N migration toward the Ni/Si-terminated (111) face of NiSi from just beneath it, axes b < a < c, the most weakly bound atom of an adsorbed layer of 5.2 N atoms/nm² (4 per cell), with the others left on the surface, from its most stable site 2.15 to 4.3 Å deep to that up to 2.15 Å deep by rev-vdW-DF2 + harmonic transition-state theory (remark: not checked against measurements; the layer reconstructs the surface, and other reconstructions may be lower) => log₁₀(k/s⁻¹) at 200 °C 4.0, log₁₀(k/s⁻¹) at 300 °C 5.6, log₁₀(k/s⁻¹) at 400 °C 6.7
InP (space group F-43m), tensile loading in the [221] direction, uniaxial stress state by r2SCAN => elastic strain energy per atom under a tensile strain of 1% 0.8 meV atom⁻¹, elastic strain energy per atom under a tensile strain of 2.5% 5.1 meV atom⁻¹, elastic strain energy per atom under a tensile strain of 5% 19.6 meV atom⁻¹, elastic strain energy per atom under a tensile strain of 7.5% 42.4 meV atom⁻¹, elastic strain energy per atom under a tensile strain of 10% 72.4 meV atom⁻¹, elastic strain energy per atom under a tensile strain of 12.5% 108.1 meV atom⁻¹
amorphous SiO2 with 4.1 Si-CH3 per nm², F atom (in C5H2F6O2; bonded to C; one of 6 alike) of reacted hexafluoroacetylacetone (enol) (turned into C6H5F6O2 (with CH3 from the slab, on Si)), coverage 0.69 per nm² by PBEsol ΔSCF on r²SCAN+rVV10 geometries (remark: its lab check passed, but had no case like this; one small patch, and a learned potential made the glass; other products may be lower) => F 1s core-electron binding energy (CEBE) from the adsorbate-free substrate's vacuum level on a scale anchored to one measured line 693.06 eV
In-Zn-O in the amorphous phase (In:Zn at. ratio 1:5), O atom (bonded to 4 Zn; 3.90 Å from the defect) at an O vacancy (charge +2; the missing O was bonded to 4 Zn; nearest metals Zn at 1.7 Å, Zn at 2.1 Å, Zn at 2.9 Å, Zn at 2.9 Å and Zn at 3.0 Å) by LAK on r²SCAN geometries (remark: such values missed their lab check; a learned potential made the glass) => electric quadrupole coupling constant C_Q of the O-17 nucleus 1.81 MHz
Zn-Zr co-doped wurtzite AlN with 8.33% Zn and 8.33% Zr on the cation sites, (0001) growth plane, +3% biaxial strain, disorder represented by a single quasi-random Al₄₀Zn₄Zr₄N₄₈ supercell by r²SCAN+rVV10 => density ρ 3.654 g/cm3, effective polar phonon frequency (⊥ c) 584 cm-1, effective frequency of polar phonons polarized along c 495 cm-1
clean Al(111) surface, surface Al atom (bonded to 9 Al, and to Cl and Mo of the adsorbate; 0.1 Å above the adsorbate-free surface's top heavy atom) beside the adsorbed product of the step MoOCl4 → MoOCl3* + Cl*, adsorbate coverage of 0.91 per nm² by r²SCAN ΔSCF on r²SCAN+rVV10 geometries (remark: its lab check passed, but had no case like this; the product may have lower forms) => aluminum 2p3/2 electron binding energy below the Fermi level after calibration against a single experimental peak 72.81 eV, binding energy offset of the aluminum 2p3/2 photoemission peak from the substrate's own peak 0.16 eV, initial-state part of BE(Al 2p3/2) − BE(substrate Al 2p3/2) 0.18 eV, screening component of the substrate-referenced aluminum 2p3/2 binding-energy shift -0.02 eV
OH-terminated β-Ga₂O₃(010) with 5.8 terminal and 5.8 bridging hydroxyls per nm², Cl atom (in ClMoO2; bonded to Mo) of the adsorbed product of the step O-H* + MoO2Cl2 → O-MoO2Cl* + HCl, adsorbate coverage of 0.73 per nm² by r²SCAN ΔSCF on r²SCAN+rVV10 geometries (remark: its lab check passed, but had no case like this; the product may have lower forms) => Cl 2p3/2 core-electron binding energy (CEBE) from the adsorbate-free substrate's vacuum level on a scale anchored to one measured line 204.15 eV
5-layer MoS₂ with AbA BaB AbA BaB AbA stacking, stacking notation starts at the bottom, capitals mark anions by rev-vdW-DF2 (remark: not checked against measurements) => vertical distance between the adjacent surface atomic planes of layers 1 and 2, counted from the bottom 3.043 Å, vertical distance between the adjacent surface atomic planes of layers 2 and 3, counted from the bottom 3.042 Å, vertical distance between the adjacent surface atomic planes of layers 3 and 4, counted from the bottom 3.042 Å, vertical distance between the adjacent surface atomic planes of layers 4 and 5, counted from the bottom 3.043 Å
ZrSi₂ (space group Cmcm), W substituting for Si in an off-center position, Si 4c site with nearest-neighbor Si at 2.39 Å by RPBE + defect scattering theory (remark: not checked against measurements) => direction-averaged residual resistivity per atomic percent in the dilute limit 36.8 μΩ cm per at.%
bare RuAl(110), C atom (bonded to 3 H and Ga, and to Ru of the surface; one of 2 alike) of intact adsorbed GaMe3, coverage 1.00 per nm² by r²SCAN ΔSCF on r²SCAN+rVV10 geometries (remark: its lab check passed, but had no case like this; at best metastable, as a reacted form is lower) => carbon 1s electron binding energy below the Fermi level after calibration against a single experimental peak 283.31 eV
hydroxylated monoclinic ZrO2(001), with 7.5 bridging OH per nm², reaction O-H* + Hf(NMe2)4 → O-Hf(NMe2)3* + HNMe2 (first ligand exchange), 1.07 nm² cell by r²SCAN+rVV10 => difference in zero-point energy between the separated products and the separated reactants (products minus reactants) 0.01 eV
gaseous TiCl(OMe)3, name: chlorotrimethoxotitanium by ωB97M-V without VV10//ωB97X-D3(BJ) => electric dipole moment 4.00 D